First-principles data

Compound	Space group	Method	Theoretical band gap [eV]
TcWSb	#216	HSE06	0.00
PdCs₃C₂	#162	r2SCAN	0.00
Ta₄In₁₁F₂₄	#2	r2SCAN+rVV10	0.00
Bi₂YS₄Br	#12	HSE06	2.45